Simulation summary

Q: What does DFT-r2SCAN give for a Ga atom (bonded to 5 O; 2.58 Å from the defect) at interstitial H (charge +1; as a hydroxyl; nearest metals Ga at 2.4 Å, Ga at 2.6 Å, Ga at 2.9 Å, Ga at 2.9 Å and In at 3.1 Å) in amorphous In-Ga-O with In:Ga = 1:5 (remark: not checked against measurements; a learned potential made the glass; includes a lasting rearrangement of the glass; without the cell's charged background, about 0.2 eV higher per unit of positive charge; with the core hole its sign may differ)?
A: The initial-state Ga 1s binding-energy shift (relative to its element's mean in the defect-free film) is -0.30 eV and the initial-state Ga 1s binding-energy shift (relative to the same atom without the defect) is 0.12 eV.

Task: estimate the DFT-r2SCAN result for a Ga atom (bonded to 4 O; 3.86 Å from the defect) at an O vacancy holding two H (charge 0; as two H on metals; the missing O was bonded to 1 In and 2 Ga; nearest metals Ga at 1.9 Å, Ga at 2.0 Å, In at 2.5 Å, In at 3.1 Å and In at 3.3 Å) in amorphous In-Ga-O with In:Ga = 2:1 (remark: not checked against measurements; a learned potential made the glass; with the core hole its sign may differ).
Answer: initial-state Ga 1s binding-energy shift (relative to its element's mean in the defect-free film) 0.18 eV and initial-state Ga 1s binding-energy shift (relative to the same atom without the defect) 0.15 eV